Computed values

reactant complex of the gas-phase reaction HfCp2Cl2 + HOSiH2OSiH2OH → Hf(OSiH2OSiH2OH)CpCl2 + CpH, singlet; path: direct proton transfer from the second OH; second reactant: a molecular model of a pair of neighbouring silanols; surface modeled: silica by ωB97X-D3(BJ) → Hf-C distance (bond that the reaction breaks) 2.46 Å, Hf-C Mayer bond order (bond that the reaction breaks) 1.93, H-O distance (bond that the reaction breaks) 0.97 Å, Hf-O distance (bond that the reaction forms) 3.97 Å, Hf-O Mayer bond order (bond that the reaction forms) 0.05, H-C distance (bond that the reaction forms) 3.11 Å
IrAl (Pm3̄m), freestanding 2.33-nm-thick (110)-oriented thin film, 11-monolayer film, J ∥ [001], 300 K by PBEsol + non-self-consistent spin-orbit coupling on rescaled r2SCAN geometries (remark: not checked against measurements) → ballistic conductance per width 12.9 G₀/nm, ballistic conductance per cross-sectional area 0.430 ×10¹⁵ S/m², ratio to the bulk's ballistic conductance per area 1.32, ratio to the bulk's conductivity (at the same constant relaxation time) 1.04
gas-phase reaction Rh(iPr-amd)(CO)2 → Rh(CO)2 + iPr-amd, iPr-amd: N,N'-diisopropylacetamidinato by a collision-limit estimate on ωB97M-V//PBE0-D3(BJ) (remark: not checked against measurements; unsure, as CCSD(T) disagrees) → log10 of an upper bound on the high-pressure rate constant in s⁻¹ (200 °C) -21.4, log10 of an upper bound on the high-pressure rate constant in s⁻¹ (300 °C) -13.9, log10 of an upper bound on the high-pressure rate constant in s⁻¹ (400 °C) -8.7
(2×1)-reconstructed Si(100) surface with each dimer capped by one OH and one H and all OH on the same side of the row, band of the Hf-N stretch of N bonded to two C and Hf (mixed with the rock of CH3 bonded to N; 3 modes per cell) at the reacting site after the step O-H* + Hf(NEtMe)4 → O-Hf(NEtMe)3* + HNEtMe, 1.2 nm² supercell by GGA-PBEsol (remark: the product may have lower forms) → harmonic wavenumber (intensity-weighted mean) 539 cm-1
α-cristobalite SiO2(101) with 4.9 single silanols per nm², intact adsorbed Sn(NMe2)4, coverage 0.61 per nm² by r2SCAN on r2SCAN+rVV10 geometries → shift of the vacuum level by the adsorbate (relative to the adsorbate-free surface) -1.22 eV
ALD surface step H₂* + O* → OH* + H* on Mo(110) with 10.7 nm⁻² of preadsorbed O, 1.12 nm² surface supercell by RPBE//rev-vdW-DF2 (remark: the layer rearranges into a lower form than its reference; the layer has a lower arrangement that the search missed; the layer rearranges into a higher form than its reference, and a lower one may exist) → reverse activation barrier from the separately adsorbed products 1.60 eV
Al(N(CH₃)₂)2* + TaI₅* → Al(N(CH₃)₂)2I* + TaI₄* on the Al-terminated Al₃Ta(110) surface by optB88-vdW//rev-vdW-DF2 (remark: this method puts whole depositions too far uphill) → reaction energy (each species adsorbed separately) -1.83 eV
decomposition of surface-bound HCOO to surface-bound HCO and oxygen adatom on Ru(101̄5) by harmonic transition-state theory on RPBE//rev-vdW-DF2 (remark: a much lower path may exist) → log10 of the forward rate constant in s⁻¹ (200 °C) -4.6, log10 of the forward rate constant in s⁻¹ (300 °C) -1.6, log10 of the forward rate constant in s⁻¹ (400 °C) 0.4, log10 of the backward rate constant in s⁻¹ (300 °C, per site at unit coverages) 0.2
Si₂N₂O (Cmc2₁), antisite N on the O sublattice, charge -1, atom: N with 2 Si at 1.62 Å, part of the defect by HSE06 ΔSCF on r2SCAN geometries (remark: such values missed their lab check) → core-level N 1s binding-energy shift (relative to the perfect crystal) -3.44 eV
t-ZrO₂ (space group P42/nmc) with 6.25% Si placed in adjacent cation planes in turn, the planes perpendicular to b of the polar phase, fully relaxed Zr₃₀Si₂O₆₄ supercell by r2SCAN+rVV10 → volume per cation site 33.12 Å³
Rh (Fm3̄m), Rh self-interstitial, in an interstitial hole (non-split), lowest formation energy among the sites found by RPBE (remark: not checked against measurements) → formation energy 5.55 eV
V_O + N near the interface of a-Al₂O₃ on a-InGaZnO₄, 5.1 Å deep in a-Al₂O₃, measured from interface 2 by HSE06 (remark: one site in one model; this method missed its lab check) → isotropic N-14 hyperfine coupling of the atom with the most spin (charge state +2) 29.2 MHz
p(2×2)-O/Ir(111) (0.25 ML, fcc hollow), C atom (in CO; bonded to O, and to O and Ir of the surface) of reacted dicobalt hexacarbonyl tert-butylacetylene (split into C10H10Co2O4 (on Ir), CO (on Ir and O) and CO2 (with O from the slab, with no bond to the surface)), surface concentration Γ = 0.98 nm⁻² by PBEsol ΔSCF on r2SCAN+rVV10 geometries (remark: its lab check passed, but had no case like this; other products may be lower) → core-level C 1s binding energy (from the Fermi level, calibrated to one measured line) 286.29 eV
Si dangling bond (backed by three O) with added H near the interface of SiO2 on Si(110), 4.3 Å deep in a-SiO₂, measured from interface 2 by HISS (remark: one site in one model; a lower structure may be missing; the same calculation in HSE06 missed its lab check) → passivation reaction energy (negative if exothermic) exchanging atoms with H2 molecules (Fermi level at mid-gap of Si) -1.68 eV
Σ5 (210)[001] symmetric tilt grain boundary in L1_2-type Al₃Sc doped with interstitial oxygen, 2.68 at/nm² of solute by PBEsol + Landauer transport (remark: the same calculation in r2SCAN missed its lab check on pure metals' clean boundaries; may not be converged) → specific resistance added to the clean boundary's 0.56 fΩ m², specific resistance 2.04 fΩ m², mean electron reflection probability 54.2 %, Landauer conductance per area 0.2652 ×10¹⁵ S/m²
orthorhombic antipolar ZrO₂ (space group No. 61, Pbca) containing strontium on 3.12% of its cation sites and charge-balancing oxygen vacancies on 1.56% of its O sites, in-plane lattice fixed to the polar phase's (111) plane at -3% biaxial strain, most stable orientation of this phase, one Zr₃₁SrO₆₃ special quasirandom structure by LDA (remark: not checked against measurements) → energy relative to the polar Pca21 film -25.0 meV per formula unit